{"compound": "Cr9W2Mo2", "space_group": "R3m", "method": "r²SCAN-L", "remark": "doubtful: it includes the strain energy of another functional's geometry", "energy of mixing from W4Cr9 and Mo4Cr9 in the R-3m structure [meV/atom]": 0.285}